Calculated properties

[the study of adsorption in HSE06+D4 (starting from r2SCAN's structures)] Pt3AsSe5 [P31m], (0001) surface (remark: at this coverage): adsorption energy of H by HSE06+D4 = -0.15 eV, adsorption energy of S by HSE06+D4 = 0.34 eV, adsorption energy of H less that of S by HSE06+D4 = -0.50 eV
[the study of adsorption in HSE06+D4 (starting from r2SCAN's structures)] ZrGeSi [Cmcm], (021) surface: adsorption energy of H by HSE06+D4 = -0.27 eV, adsorption energy of N by HSE06+D4 = -1.00 eV, adsorption energy of H less that of N by HSE06+D4 = 0.73 eV
[the study of adsorption in HSE06+D4 (starting from r2SCAN's structures)] Cu4S3 [R-3m], (0001) surface: adsorption energy of H by HSE06+D4 = -0.33 eV
[the study of adsorption in HSE06+D4 (starting from r2SCAN's structures)] Th3CN2 [P-3m1], (01-12) surface: adsorption energy of H by HSE06+D4 = -0.68 eV, adsorption energy of N by HSE06+D4 = -1.77 eV, adsorption energy of H less that of N by HSE06+D4 = 1.08 eV
[the study of adsorption in HSE06+D4 (starting from r2SCAN+rVV10's structures)] In3GaS6 [I41/amd], (001) surface, slab: large (remark: at this coverage): adsorption energy of H by HSE06+D4 = 0.94 eV
[the study of adsorption in HSE06+D4 (starting from r2SCAN's structures)] Ti2ON [P63/mmc], (0001) surface: adsorption energy of H by HSE06+D4 = -1.42 eV
[the study of adsorption in HSE06+D4 (starting from r2SCAN's structures)] PbAs2O6 [C2/c], (110) surface: adsorption energy of H by HSE06+D4 = 0.54 eV
[the study of adsorption in HSE06+D4 (starting from r2SCAN's structures)] Ba4CrGeS8 [Pmc21], (010) surface, slab: large: adsorption energy of H by HSE06+D4 = 0.29 eV
[the study of adsorption in HSE06+D4 (starting from r2SCAN+rVV10's structures)] Ba19Se21 [P-1], (210) surface, slab: large: adsorption energy of H by HSE06+D4 = -0.27 eV
[the study of adsorption in HSE06+D4 (starting from r2SCAN's structures)] Hf5Ge4 [P41212], (110) surface: adsorption energy of H by HSE06+D4 = -1.52 eV, adsorption energy of N by HSE06+D4 = -3.19 eV, adsorption energy of H less that of N by HSE06+D4 = 1.66 eV